DFT results

With r2SCAN ΔSCF on r2SCAN+rVV10 geometries, we obtain for a surface Ru atom (bonded to 9 Ru, and to C and Co of the adsorbate; level with the adsorbate-free surface's top heavy atom; one of 2 alike) beside reacted CoCp(CO)2 (split into C6H5CoO (on Ru) and CO (on Ru)) on clean Ru(0001) surface (coverage 0.99 per nm²) (remark: its lab check passed, but had no case like this; other products may be lower) a core-level Ru 3d5/2 binding energy (from the Fermi level, calibrated to one measured line) of 279.69 eV, a core-level Ru 3d5/2 binding-energy shift (relative to the substrate's own line) of -0.30 eV, an initial-state part of the Ru 3d5/2 shift (relative to the substrate's own line) of -0.27 eV and a final-state (screening) part of the Ru 3d5/2 shift (relative to the substrate's own line) of -0.03 eV.